{"compound": "amorphous In-Ga-Zn-O (In:Ga:Zn = 5:1:6)", "system": "O atom (bonded to 1 In and 3 Zn at 2.00 to 2.11 Å), defect-free, quenched sample 5", "method": "LAK on r²SCAN geometries", "remark": "such values missed their lab check; a learned potential made the glass", "quadrupole coupling C_Q of ¹⁷O [MHz]": 1.02}
{"compound": "amorphous InGaO_x (In/Ga = 1/5)", "system": "O atom (bonded to 3 Ga; 3.36 Å from the defect) at an O vacancy holding one H (charge -1; as H on metal; the missing O was bonded to 1 In and 2 Ga; nearest metals In at 1.9 Å, Ga at 2.0 Å, Ga at 2.8 Å, Ga at 3.5 Å and Ga at 3.6 Å)", "method": "r²SCAN", "remark": "such values missed their lab check; a learned potential made the glass; it may ionize in a larger cell; metals trap two of the electrons, and in HSE06 such forms are almost never as stable as charge +1", "quadrupole coupling C_Q of ¹⁷O [MHz]": 5.03, "field-gradient asymmetry η": 0.58}
{"compound": "amorphous Ga-Zn oxide (Ga:Zn = 1:2)", "system": "O atom (bonded to 2 Ga and 1 Zn; 3.45 Å from the defect) at interstitial H (charge +1; as a hydroxyl; nearest metals Zn at 2.5 Å, Ga at 2.5 Å, Zn at 2.6 Å, Zn at 2.9 Å and Zn at 3.1 Å)", "method": "LAK on r²SCAN geometries", "remark": "such values missed their lab check; a learned potential made the glass", "quadrupole coupling C_Q of ¹⁷O [MHz]": 4.51}
{"compound": "amorphous InZnO_x (In/Zn = 2/1)", "system": "O atom (bonded to 4 In; 2.89 Å from the defect) at an O vacancy holding one H (charge +1; as H on metal; the missing O was bonded to 1 In and 2 Zn; nearest metals Zn at 1.9 Å, In at 1.9 Å, Zn at 2.4 Å, In at 3.4 Å and In at 3.5 Å)", "method": "r²SCAN", "remark": "such values missed their lab check; a learned potential made the glass", "quadrupole coupling C_Q of ¹⁷O [MHz]": 1.15, "field-gradient asymmetry η": 0.33}
{"compound": "amorphous In-Ga-Zn-O (In:Ga:Zn = 1:1:4)", "system": "O atom (bonded to 1 In and 3 Zn; 2.67 Å from the defect) (the lower in coupling of 2 such) at an O vacancy with one H 4.2 Å away (charge -1; as H on metal; the missing O was bonded to 4 Zn; the metals nearest to the vacant site are Zn at 1.5 Å, Zn at 1.7 Å, In at 2.1 Å, Zn at 2.7 Å and Zn at 3.3 Å)", "method": "LAK on r²SCAN geometries", "remark": "such values missed their lab check; a learned potential made the glass; it may ionize in a larger cell; metals trap two of the electrons, and in HSE06 such forms are almost never as stable as charge +1", "quadrupole coupling C_Q of ¹⁷O [MHz]": 1.52}
{"compound": "amorphous InZnO_x (In/Zn = 1/5)", "system": "O atom (bonded to 1 In and 3 Zn at 1.94 to 2.11 Å), defect-free, quenched sample 3", "method": "LAK on r²SCAN geometries", "remark": "such values missed their lab check; a learned potential made the glass; the sign means little, as η is near 1", "quadrupole coupling C_Q of ¹⁷O [MHz]": -2.03}
{"compound": "amorphous In-Ga-Zn oxide (In:Ga:Zn = 2:3:1)", "system": "O atom (bonded to 1 In and 2 Ga; 2.73 Å from the defect) at an O vacancy (charge 0; the missing O was bonded to 3 In and 1 Ga; nearest metals In at 1.7 Å, In at 2.3 Å, Ga at 2.5 Å, Ga at 2.8 Å and In at 2.8 Å)", "method": "r²SCAN", "remark": "such values missed their lab check; a learned potential made the glass", "quadrupole coupling C_Q of ¹⁷O [MHz]": 5.39, "field-gradient asymmetry η": 0.39}
{"compound": "amorphous InZnO_x (In/Zn = 1/3)", "system": "O atom (neighbours Zn at 1.91 Å (which has 3 O), In at 2.11 Å (6 O), Zn at 2.13 Å (4 O), Zn at 2.18 Å (4 O); 2.73 Å from the defect) at an O vacancy (charge +2; the missing O was bonded to 4 Zn; nearest metals Zn at 1.5 Å, Zn at 1.9 Å, Zn at 2.8 Å, Zn at 2.9 Å and Zn at 3.0 Å)", "method": "LAK on r²SCAN geometries", "remark": "such values missed their lab check; a learned potential made the glass; includes a lasting rearrangement of the glass", "quadrupole coupling C_Q of ¹⁷O [MHz]": -1.73, "field-gradient asymmetry η": 0.89}